Simulation summary

| crystal | space group | theory | remark | result |
|---|---|---|---|---|
| LaIrZn3 | Cmcm | DFT-r2SCAN | - | states at the Fermi level per eV per atom of its element (La 5d) 0.75; states at the Fermi level per eV per atom of its element (La 4f) 0.10; states at the Fermi level per eV per atom of its element (Ir 5d) 0.36; states at the Fermi level per eV per atom of its element (Zn 3d) 0.009 |
| tetragonal ZrZn₈ | I4/mmm, tetragonal | DFT-r2SCAN | elastically unstable | elastic constant (C11) 76.6 GPa; elastic constant (C12) 144 GPa; elastic constant (C13) 74.5 GPa; elastic constant (C33) 153 GPa; elastic constant (C44) 52.3 GPa; elastic constant (C66) 37.7 GPa |